TiNb2C2 (10-1) surface in C2/c by the study of a molecule's splitting in DFT (r2SCAN, on a path from the gas that only a learned potential relaxed) (remark: on (10−1)) → energy barrier for dissociating gaseous H2 on the surface (r²SCAN) 0 eV
La2NiO4 in Cmce by r2SCAN+U → K0 141 GPa
SrLaCuS3 in Pnma by DD-RSH-CAM with spin-orbit coupling → theoretical Eg^dir − Eg (DD-RSH-CAM) 0.00 eV
MoSi2-type OsAl2 by r2SCAN-L → ΔEf -0.59 eV/atom
In7V8WO32 in C2/m by hybrid DFT (HSE06) → theoretical band gap 0.92 eV
MgCdZn2Te4 in I-4 by r2SCAN+rVV10 → ΔEf -0.64 eV/atom
Hf3Zr2Ni2 in C2/c by DFT (r2SCAN) → ΔEf -0.23 eV/atom
Ni7PdSi8 (01-1) surface in P-1, without spin polarization by DFT (PBEsol) → E_surf 1.94 J/m^2
Ba24Ge7O36(CO4) in I-4m2 by r2SCANh → theoretical band gap 4.64 eV
scandium phosphate in Pnma by r2SCAN+U → net magnetic moment μ 0.00 Bohr magnetons per atom
Mg4CdTe5 in P3m1, Ge on Te's site by the study of a defect (r2SCAN+rVV10, against HSE06's band edges) → E_f(defect) at EF = (EV + EC)/2 for the most favorable chemical potentials 2.20 eV
RbLiSnO2 in C2/m by r2SCAN+rVV10 → density 4.19 g/cm3, decomposition energy ΔEd (compound minus competing phases) 94 meV/atom, E_coh 3.97 eV/atom